First-principles data

Q: What does HISS give for an Al vacancy defect neighboring Al-site Mg (Vac_Al–Mg_Al) in wurtzite aluminum nitride (space group #186) (net spin 2 μB at charge +2 and 1 μB at charge +1, in a metastable form at charge +1) (remark: the same atoms are lower as another defect; one charge is never the lowest (negative U); such values missed their lab check)?
A: The effective phonon energy at charge +2, +2/+1 configuration coordinate is 65 meV, the lattice relaxation energy in charge state +1, starting from the relaxed structure of charge state +2 is 0.89 eV, the HR factor, q = +1, starting at the q = +2 geometry is 12, the effective phonon energy at charge +1, +2/+1 configuration coordinate is 69 meV and the photoluminescence linewidth at 0 K for recombination of a conduction-band electron with the defect in charge state +2 is 0.61 eV.

Q: What does transition-state theory on rev-vdW-DF2//r2SCAN+rVV10 give for the reaction O-VO(OiPr)2* + H2O → O-VO(OH)(OiPr)* + iPrOH (co-reactant's ligand exchange; following O-H* + VO(OiPr)3 → O-VO(OiPr)2* + iPrOH; the grafted V is bonded to one O of the surface) on hydroxylated α-cristobalite SiO2(101) with 4.9 single silanols per nm² (1.63 nm² cell) (remark: r2SCAN+rVV10 missed its lab check on barriers; the products lie above the transition state; the reference surface relaxed to a lower form)?
A: The log10(k/s⁻¹) from the adsorbed state at 300 °C is 6.1 and the log10(k/s⁻¹) from the adsorbed state at 400 °C is 6.9.